Simulation summary

According to r²SCAN+rVV10, BiCl4Li (P-1) has a formation energy of -1.51 eV/atom.
At the PBEsol level, ordered Zr0.75Ti0.25N (Pm-3m) shows a phonon-limited resistivity at 300 K along the best direction of 16.91 μΩ cm, a ratio of the highest to the lowest resistivity by direction of 1.00 and a resistivity at 300 K of a square wire 8 nm wide of 22.4 μΩ cm.
According to r²SCAN, for the best-conducting or the mean polarisation, Ba2Sb (I4/mmm) (remark: above a zero of ε1 at 0.69 eV that is too damped to count) has an energy of the lowest plasmon for the best-conducting or the mean polarisation of 8.90 eV.
According to r²SCAN, B2LaRh3 (P6/mmm) has a calculated band gap of 0.00 eV. As measured, it has a band gap of 0 eV (CaCu5 type, a metal, no gap).